{"formula": "dolomite-type B2BaO6Ti", "case": "temperature: 300", "xc": "Boltzmann equation in PET-OMat (on a structure that the potential relaxed and DFT didn't)", "thermal-conductivity-weighted median phonon mean free path at 300 K from the BTE with a machine-learning interatomic potential [nm]": 2.0}
{"formula": "GaS3Zr", "sg": "P3m1, no. 156", "case": "temperature: 300", "xc": "Boltzmann equation in PET-MAD, on a structure that the potential relaxed and DFT didn't", "thermal-conductivity-weighted median phonon mean free path at 300 K from the BTE with a machine-learning interatomic potential [nm]": 77.5}